First-principles data

[DD-PBE0 on HSE06 geometries] 4H-SiC, phosphorus–chlorine complex (P_C–Cl_C), 4H polytype, charge -1, spin 1/2, on the hexagonal site of C and the quasi-cubic site of C, about C1 symmetry, nucleus: Cl with 2 Si at 2.13 to 2.38 Å, part of the defect, 2.38 Å from the atom with the most spin (remark: probably depends on the cell's size): quadrupole coupling eQVzz/h of ³⁵Cl = -22.1 MHz, net spin on the atom (in its Voronoi cell) = 0.021 electrons